Crystal  Symmetry  Functional  Shear modulus [GPa]  Elastic modulus [GPa]
ZrInAl  I4_1/amd, No. 141  r2SCAN meta-GGA  68  165
Li2SrSnO4  I-42m  r2SCAN meta-GGA  39  101
A15 Zr3Au  Pm-3n, No. 223  r2SCAN meta-GGA  56  146
Mg2ScSbO6  R3, No. 146  r2SCAN meta-GGA  99  248
Bi12CoTa3O28  P1  r2SCAN meta-GGA  53  136
MgAg3Sn  Cmcm, No. 63  r2SCAN+rVV10  23  63
Zr6Co2N  P2_1/c, No. 14  r2SCAN meta-GGA  53  139
MgWRu2  Fm-3m  r2SCAN meta-GGA  127  325